{"compound": "TbNaO2", "space_group": "I41/amd, No. 141", "method": "DFT-r2SCAN", "Tb 5d electron count per atom (filled states)": 1.3, "mean energy of the filled terbium 5d states measured from the valence band edge [eV]": -1.79, "O 2p electron count per atom (filled states)": 5.0, "mean energy of the filled oxygen 2p states measured from the valence band edge [eV]": -1.20}